We ran SOGGA11 on a neutral vacant iridium site in Ti3Ir2Pd (space group P4/mmm, no. 123) (24 atoms per supercell) and found that its density of states within about 0.4 eV of the Fermi level is 1.057 states/eV per atom. We ran BLYP on the CaNiSi3(100) surface (space group I4mm, no. 107) (thickness t = 8.1 Å) and found that its theoretical band gap is 0.0 eV. When Zr2Ti2CrN5 (space group I4/mmm, no. 139) is calculated with PBEsol+DMFT, the largest lasting moment of a d shell in the paramagnet is 2.961 μB and the largest instantaneous moment of a d shell is 3.235 μB. We ran r2SCAN on HfCoSi2 (space group Cmcm) and found that its formation energy is -0.6 eV/atom.